Calculated properties

Compound	Case	Theory	Remark	Result
freestanding (100)-oriented nonpolar Pbcn ZrO₂ thin film with a thickness of 8 cation layers	clean slab, indexed to a 5.0 × 5.6 × 5.2 Å bulk cell	one-shot HSE06 on r2SCAN+rVV10 orbitals and geometries	not checked against measurements; the Pbcn crystal isn't quite a minimum; it may have no barrier to the lower form; only metastable	surface energy per unit area (mean of both faces) 2.0 J/m²; energy measured from that of the bulk P21/c monoclinic structure 558.5 meV per cation
isolated HfO₂(111) slab of 5 cation planes built from the cubic P4̄3m phase	at +1.5% biaxial strain, bare, held to its symmetry	r2SCAN+rVV10	not checked against measurements; keeps its phase only while its symmetry is held	surface energy per unit area (mean of both faces, relative to the equally strained crystal) 1.6 J/m²; total energy referenced to the zero-strain bulk monoclinic phase (space group P21/c) 625.0 meV per cation; relative energy (vs. this slab's lowest-energy structure found) 57 meV per cation; electron potential energy in vacuum outside the positive polar surface minus that outside the negative one 0.05 eV